Task: estimate the DFT (PBEsol) result for the (100) surface plane of ordered Hf0.5Zr0.5O2 (space group Pmmn) (slab thickness = 3.6 Å).
Answer: mean distance to the nearest neighbour 1.979 Å, distance between the film's outermost nuclei 1.901 Å and shortest distance between two atoms 1.969 Å

Task: estimate the DFT (PBEsol) result for a (100) film of NbSiAs (about 10 Å thick, with Sn for the outermost As).
Answer: mean distance to the nearest neighbour 2.581 Å, height between the outermost atoms 9.111 Å and distance from a replaced site to the nearest atom of the rest of the film 2.868 Å

Task: estimate the DFT-LDA result for the (10-10) surface plane of palladosilicide (palladium silicide) (slab thickness = 5.6 Å).
Answer: mean distance to the nearest neighbour 2.372 Å, distance between the film's outermost nuclei 4.095 Å and shortest distance between two atoms 2.360 Å

Q: What does DFT (PBEsol) give for the (110) surface plane of PbCdPt (space group F-43m) (slab thickness = 11.5 Å)?
A: The mean distance to the nearest neighbour is 2.778 Å, the distance between the film's outermost nuclei is 9.432 Å and the shortest distance between two atoms is 2.720 Å.

Q: What does DFT-LDA give for the (110) surface of PtNiSi2 (space group P4mm) (9.2 Å film)?
A: The mean distance to the nearest neighbour is 2.330 Å, the distance between the film's outermost nuclei is 7.067 Å and the shortest distance between two atoms is 2.260 Å.

Task: estimate the DFT (PBEsol) result for a (001) film of SrO (about 13 Å thick, with Co for the outermost Sr).
Answer: mean distance to the nearest neighbour 2.208 Å, height between the outermost atoms 9.734 Å and distance from a replaced site to the nearest atom of the rest of the film 1.970 Å

Q: What does DFT (PBEsol) give for a freestanding sheet of PtZrSn2S4Se4?
A: The mean distance to the nearest neighbour is 2.510 Å, the height between the outermost atoms is 3.332 Å, the lattice constant a is 7.292 Å, the lattice constant b is 12.84 Å, the mean distance from Pt to its 6 nearest neighbours is 2.440 Å and the mean distance from Zr to its 6 nearest neighbours is 2.620 Å.

Q: What does r2SCAN meta-GGA give for the (100) surface plane of NiCo2Si6 (space group I4/mmm) (slab thickness = 5.6 Å) (remark: doubtful: the cells may differ in a second way, such as a distortion that only some of them made, so their differences needn't come from the stated change)?
A: The mean distance to the nearest neighbour is 2.265 Å, the distance between the film's outermost nuclei is 4.111 Å and the shortest distance between two atoms is 2.229 Å.

Q: What does DFT (PBE) give for the (001) surface plane of SnBa (space group Cmcm) (slab thickness = 9.4 Å)?
A: The mean distance to the nearest neighbour is 3.312 Å, the distance between the film's outermost nuclei is 7.417 Å and the shortest distance between two atoms is 2.923 Å.

Task: estimate the DFT (PBEsol) result for the (110) surface plane of chalcopyrite magnesium silicon arsenide (slab thickness = 6.3 Å).
Answer: mean distance to the nearest neighbour 2.388 Å, distance between the film's outermost nuclei 4.991 Å and shortest distance between two atoms 2.242 Å

Q: What does DFT (PBEsol) give for a (100) film of KMgBi (about 7 Å thick (on the ordered crystal's own axes), with Tl for the outermost K)?
A: The mean distance to the nearest neighbour is 3.020 Å, the height between the outermost atoms is 5.338 Å and the distance from a replaced site to the nearest atom of the rest of the film is 3.348 Å.

Q: What does DFT (PBEsol) give for the (11-20) surface plane of PdPtK4 (space group R-3m) (slab thickness = 8.0 Å)?
A: The mean distance to the nearest neighbour is 3.182 Å, the distance between the film's outermost nuclei is 5.364 Å and the shortest distance between two atoms is 3.152 Å.

Task: estimate the r2SCAN meta-GGA result for the (010) surface of InAl2AsBi2 (space group Cm) (6.7 Å film).
Answer: mean distance to the nearest neighbour 2.590 Å, distance between the film's outermost nuclei 5.238 Å and shortest distance between two atoms 2.422 Å

Q: What does DFT (PBE) give for the (010) surface of VMoGe4 (space group P21/m) (5.2 Å film)?
A: The mean distance to the nearest neighbour is 2.541 Å, the distance between the film's outermost nuclei is 3.835 Å and the shortest distance between two atoms is 2.454 Å.

Task: estimate the DFT (PBEsol) result for the (100) surface plane of monoclinic aluminium niobate (slab thickness = 11.6 Å).
Answer: mean distance to the nearest neighbour 1.861 Å, distance between the film's outermost nuclei 10.18 Å and shortest distance between two atoms 1.782 Å

Q: What does DFT (PBE) give for a (110) film of NaTl (about 8 Å thick, with Cd for the outermost Na)?
A: The mean distance to the nearest neighbour is 3.288 Å, the height between the outermost atoms is 6.054 Å and the distance from a replaced site to the nearest atom of the rest of the film is 3.225 Å.

Q: What does rev-vdW-DF2 give for a freestanding sheet of SnPbO2 (space group P4mm) (3-layer)?
A: The mean distance to the nearest neighbour is 2.278 Å, the height between the outermost atoms is 12.53 Å and the mean spacing of the layers is 5.073 Å.

Q: What does r2SCAN meta-GGA give for the (11-20) surface plane of KO3Br (space group R3m) (slab thickness = 14.8 Å)?
A: The mean distance to the nearest neighbour is 1.889 Å, the distance between the film's outermost nuclei is 13.81 Å and the shortest distance between two atoms is 1.657 Å.

Task: estimate the DFT (PBEsol) result for the (100) surface plane of D022 Pd3Nb (slab thickness = 5.8 Å).
Answer: mean distance to the nearest neighbour 2.679 Å, distance between the film's outermost nuclei 3.874 Å and shortest distance between two atoms 2.651 Å

Q: What does r2SCAN meta-GGA give for CSi3 (space group R-3)?
A: The mean distance to the nearest neighbour is 1.856 Å and the mean distance from C to its 4 nearest neighbours is 1.856 Å.

Task: estimate the DFT (PBEsol) result for the (0001) surface plane of Co9WTa2 (space group R-3m) (slab thickness = 18.4 Å).
Answer: mean distance to the nearest neighbour 2.452 Å, distance between the film's outermost nuclei 16.39 Å and shortest distance between two atoms 2.404 Å

Task: estimate the DFT-LDA result for the (110) surface of B2 CoAl (space group Pm-3m) (11.9 Å film).
Answer: mean distance to the nearest neighbour 2.389 Å, distance between the film's outermost nuclei 10.11 Å and shortest distance between two atoms 2.343 Å

Q: What does DFT (PBE) give for the (001) surface plane of D1a Ni4W (slab thickness = 7.1 Å)?
A: The mean distance to the nearest neighbour is 2.457 Å, the distance between the film's outermost nuclei is 5.260 Å and the shortest distance between two atoms is 2.440 Å.

Task: estimate the DFT (PBEsol) result for the (11-20) surface of CoAgCu2Al6 (space group P3m1) (8.3 Å film).
Answer: mean distance to the nearest neighbour 2.424 Å, distance between the film's outermost nuclei 6.577 Å and shortest distance between two atoms 2.328 Å

Task: estimate the r2SCAN meta-GGA result for the (110) surface of rock-salt RbBr (space group Fm-3m) (7.4 Å film).
Answer: mean distance to the nearest neighbour 3.411 Å, distance between the film's outermost nuclei 4.793 Å and shortest distance between two atoms 3.396 Å

Q: What does DFT (PBE) give for the (110) surface plane of ZnCd2MgS2O2 (space group Amm2) (slab thickness = 3.5 Å)?
A: The mean distance to the nearest neighbour is 2.033 Å, the distance between the film's outermost nuclei is 3.739 Å and the shortest distance between two atoms is 1.908 Å.

Task: estimate the r2SCAN meta-GGA result for the (11-20) surface plane of Hg2Cd3S3Se2 (space group R3m) (slab thickness = 6.4 Å).
Answer: mean distance to the nearest neighbour 2.522 Å, distance between the film's outermost nuclei 4.780 Å and shortest distance between two atoms 2.469 Å

Q: What does DFT (PBEsol) give for the (110) surface plane of tetragonal tungsten disilicide (slab thickness = 11.3 Å)?
A: The mean distance to the nearest neighbour is 2.537 Å, the distance between the film's outermost nuclei is 9.151 Å and the shortest distance between two atoms is 2.496 Å.

Task: estimate the DFT (PBEsol) result for the (11-20) surface plane of CuCdS2 (space group P3m1) (slab thickness = 5.7 Å).
Answer: mean distance to the nearest neighbour 2.271 Å, distance between the film's outermost nuclei 4.437 Å and shortest distance between two atoms 2.189 Å

Task: estimate the DFT (PBE) result for the (100) surface plane of Ni2PI (space group Pmn2_1) (slab thickness = 5.2 Å).
Answer: mean distance to the nearest neighbour 2.278 Å, distance between the film's outermost nuclei 5.224 Å and shortest distance between two atoms 2.185 Å

Q: What does DFT (PBE) give for the (001) surface of Mn2SiGe (space group P21) (9.2 Å film)?
A: The mean distance to the nearest neighbour is 2.351 Å, the distance between the film's outermost nuclei is 8.575 Å and the shortest distance between two atoms is 2.274 Å.

Q: What does DFT (PBEsol) give for the (100) surface of YCuAsP (space group P4/nmm) (5.7 Å film)?
A: The mean distance to the nearest neighbour is 2.523 Å, the distance between the film's outermost nuclei is 4.029 Å and the shortest distance between two atoms is 2.238 Å.